We ran GGA-PBEsol on diffusion of the Al vacancy along the (10-14) twin boundary in corundum Al2O3 (charge -3) (remark: not checked against measurements; no finite-size charge correction; the two grains differ in potential) and found that its diffusion barrier along [-12-10] is 1.66 eV, its diffusion barrier along [-2021] is 2.19 eV and its excess migration barrier over bulk for the easiest direction is -0.46 eV.
We ran a mean-field microkinetic model on rev-vdW-DF2 (worse than guessing on published processes) on thermal ALD of Al3Ti on its own Al-terminated (110) face with Ti(N(CH3)2)4 in the first half-cycle and AlH(CH3)2 in the second (doses: 10 Pa for 2 s then 100 Pa for 10 s, with 5 s purges) (remark: this model missed its lab check; the model has no sink for the precursor's carbon, so any that stays limits growth; saturation is unsure, as dense layers rebuild the surface; the cycles deposit an excess of the co-reactant's metal, off the film's composition, with solid AlN favoured; the co-reactant alone keeps depositing its own metal) and found that its net areal density of Al atoms added per cycle at 200 °C is 14000 atoms/nm² and its net areal density of Ti atoms added per cycle at 200 °C is 0.33 atoms/nm².
When GaAs (F-43m) with C on 6.25% of the As sites (1.4×10²¹ cm⁻³) (periodic array of neutral dopants, at the undoped r2SCAN lattice, site symmetry -43m) is calculated with r²SCAN (remark: not checked against measurements), the mean nearest-neighbour distance of carbon is 2.056 Å, the displacement Δr of C relative to the host lattice site is 0.00 Å and the average nearest-neighbor distance of the replaced atom in the undoped crystal is 2.454 Å.
When the ionizing electron collision that splits a free InO molecule to give O + In⁺ + 2e is calculated with PBE0-D3(BJ)//ωB97X-D3(BJ) (remark: not checked against measurements), the thermochemical onset at 0 K is 9.11 eV.